formula, space group, system, theory, remark, isotropic ⁶⁹Ga hyperfine coupling a [MHz], axial ⁶⁹Ga hyperfine coupling b (A∥ = a + 2b) [MHz]
wurtzite GaN, P63mc, "Ca_Ga–Mg_Ga center, charge 0, spin 1, about C1 symmetry, nucleus: Ga with 4 N at 1.92 to 1.96 Å, 4.02 Å from the atom with the most spin", r2SCAN on HSE06 geometries, the isotropic part lacks core polarization; in a test radical the isotropic part was over 25% off the all-electron value, -43.7, 1.16
monoclinic Ga2O3, -, "In_Ga–Vac_Ga center, charge -1, spin 1, on the Ga site with 4 O at a mean 1.84 Å and the Ga site with 6 O at a mean 2.00 Å, about Cs symmetry, nucleus: Ga with 6 O at 1.92 to 2.10 Å, 8.52 Å from the atom with the most spin, mean of 2 alike", PBEsol on HSE06 geometries, the isotropic part lacks core polarization, -47.2, 0.08